{"formula": "Mg3ScNi4", "sg": "P4/mmm", "case": "(110) surface, 8.7 Å film", "xc": "r2SCAN+rVV10", "surface energy [J/m2]": 1.51}
{"formula": "Ag₃SeF₂ (010)", "sg": "Immm", "case": "film thickness 5.2 Å", "xc": "DFT (PBEsol)", "surface energy [J/m2]": 0.33}
{"formula": "Sr₂NiCu₃Si₂ (112̄0)", "sg": "P3m1", "case": "film thickness 10.2 Å", "xc": "HSE06 hybrid DFT", "remark": "doubtful: it includes the strain energy of another functional's geometry", "surface energy [J/m2]": 1.06}
{"formula": "Sc₄Au₂CuGa (112̄0)", "sg": "R3̄m", "case": "film thickness 9.4 Å", "xc": "HSE06 hybrid DFT", "remark": "doubtful: it includes the strain energy of another functional's geometry", "surface energy [J/m2]": 1.24}
{"formula": "BaO₃ (010)", "sg": "Aea2", "case": "film thickness 7.1 Å", "xc": "r2SCAN meta-GGA", "surface energy [J/m2]": 0.41}
{"formula": "AlB2-type TiB₂ (101̄1)", "case": "film thickness 10.1 Å", "xc": "r2SCAN meta-GGA", "surface energy [J/m2]": 3.26}
{"formula": "TaMo₂ (110)", "sg": "P4/mmm", "case": "film thickness 9.0 Å", "xc": "DFT (PBEsol)", "surface energy [J/m2]": 3.06}
{"formula": "ZrGeO4", "sg": "I41/amd", "case": "(110) surface, 9.5 Å film", "xc": "r2SCAN meta-GGA", "surface energy [J/m2]": 1.28}
{"formula": "NbW₃Mo₈ (010)", "sg": "Cmmm", "case": "film thickness 4.7 Å", "xc": "DFT (PBEsol)", "surface energy [J/m2]": 3.95}
{"formula": "NaCl-type PuTe (110)", "case": "film thickness 10.9 Å", "xc": "PBEsol+SOC", "surface energy [J/m2]": 0.94}
{"formula": "PdAgZn₂ (110)", "sg": "P4/mmm", "case": "film thickness 8.0 Å", "xc": "HSE06 hybrid DFT", "remark": "doubtful: it includes the strain energy of another functional's geometry", "surface energy [J/m2]": 1.06}
{"formula": "Ca6GaAl", "sg": "I4/mmm", "case": "(100) surface, 10.5 Å film", "xc": "vdW-DF-cx", "remark": "doubtful: it includes the strain energy of another functional's geometry", "surface energy [J/m2]": 0.78}
{"formula": "Sc4GaN5", "sg": "Immm", "case": "(010) surface, 6.7 Å film", "xc": "HSE06 hybrid DFT", "remark": "doubtful: it includes the strain energy of another functional's geometry", "surface energy [J/m2]": 1.19}
{"formula": "SrAg₂Te₂ (100)", "sg": "I4/mmm", "case": "film thickness 4.2 Å", "xc": "HSE06 hybrid DFT", "remark": "doubtful: it includes the strain energy of another functional's geometry", "surface energy [J/m2]": 0.34}
{"formula": "Ni2SnSb", "sg": "P-6m2", "case": "(11-20) surface, 3.9 Å film", "xc": "vdW-DF", "remark": "doubtful: it includes the strain energy of another functional's geometry", "surface energy [J/m2]": 0.75}
{"formula": "Na₃LiWO₅ (100)", "sg": "P1̄", "case": "film thickness 10.4 Å", "xc": "r2SCAN meta-GGA", "surface energy [J/m2]": 0.98}
{"formula": "FePd₂Au (110)", "sg": "P4/mmm", "case": "film thickness 7.8 Å", "xc": "vdW-DF-cx", "remark": "doubtful: it includes the strain energy of another functional's geometry", "surface energy [J/m2]": 1.92}
{"formula": "Ti2NbCN2", "sg": "I4mm", "case": "(110) surface, 10.7 Å film", "xc": "PET-OMat-S (machine-learned potential)", "surface energy [J/m2]": 1.15}
{"formula": "La₂AgSi₂ (010)", "sg": "C2/m", "case": "film thickness 4.4 Å", "xc": "r2SCAN meta-GGA", "remark": "doubtful: it includes the strain energy of another functional's geometry", "surface energy [J/m2]": 1.11}
{"formula": "BaCoSi₂ (100)", "sg": "Pmmn", "case": "film thickness 5.8 Å", "xc": "SevenNet-0 (machine-learned potential)", "surface energy [J/m2]": 0.71}
{"formula": "ZnSe", "sg": "R3m", "case": "(11-20) surface, 10.0 Å film", "xc": "MACE-MPA-0+D3(BJ) (machine-learned potential)", "surface energy [J/m2]": 0.54, "measured": "ZnSe (F-43m): surface energy = 0.6 J/m² ((110) face, fracture energy, fracture experiments)"}
{"formula": "ZrTiPd (110)", "sg": "P4/mmm", "case": "film thickness 9.0 Å", "xc": "r2SCAN meta-GGA", "surface energy [J/m2]": 1.88}
{"formula": "CaIr₂RhAl₄ (101̄0)", "sg": "R3̄m", "case": "film thickness 4.9 Å", "xc": "DFT-LDA", "remark": "doubtful: it includes the strain energy of another functional's geometry", "surface energy [J/m2]": 2.03}
{"formula": "CoNiGe", "sg": "P-62m", "case": "(10-10) surface, 5.7 Å film", "xc": "DFT (PBEsol)", "surface energy [J/m2]": 2.06}
{"formula": "CdGa₄Bi₄S (010)", "sg": "R3m", "case": "film thickness 8.9 Å", "xc": "HISS", "remark": "doubtful: it includes the strain energy of another functional's geometry", "surface energy [J/m2]": 0.37}
{"formula": "NbRu₂NiAl₂ (010)", "sg": "Amm2", "case": "film thickness 8.4 Å", "xc": "PET-OMat-S (machine-learned potential)", "surface energy [J/m2]": 1.94}
{"formula": "LaY₄Al₅ (110)", "sg": "P4/mmm", "case": "film thickness 10.2 Å", "xc": "HSE06 hybrid DFT", "remark": "doubtful: it includes the strain energy of another functional's geometry", "surface energy [J/m2]": 1.09}
{"formula": "BaSrPdAl (112̄0)", "sg": "R3m", "case": "film thickness 4.4 Å", "xc": "DFT (PBEsol)", "surface energy [J/m2]": 0.59}
{"formula": "SrRhGe₃ (100)", "sg": "I4mm", "case": "film thickness 8.8 Å", "xc": "HISS", "remark": "doubtful: it includes the strain energy of another functional's geometry", "surface energy [J/m2]": 0.95}
{"formula": "TlCdBr₃ (001)", "sg": "Pnma", "case": "film thickness 22.8 Å", "xc": "WC", "remark": "doubtful: it includes the strain energy of another functional's geometry", "surface energy [J/m2]": 0.12}
{"formula": "CsPbI₃ (110)", "sg": "Cmcm", "case": "film thickness 9.0 Å", "xc": "TPSS", "remark": "doubtful: it includes the strain energy of another functional's geometry", "surface energy [J/m2]": 0.09}
{"formula": "Hf₃Zr₂CN₄ (110)", "sg": "I4/mmm", "case": "film thickness 4.5 Å", "xc": "HSE06 hybrid DFT", "remark": "doubtful: it includes the strain energy of another functional's geometry", "surface energy [J/m2]": 1.70}